Computed values

InGa3 in I4/mmm, (100) surface, 8.1 Å film by HISS (remark: doubtful: it includes the strain energy of another functional's geometry) -> surface energy 0.54 J m-2
Ir$_{2}$NiO$_{6}$(0 0 1) slab in No. 136, 13.9 Å film by HSE06 (remark: doubtful: it includes the strain energy of another functional's geometry) -> surface energy 1.78 J m-2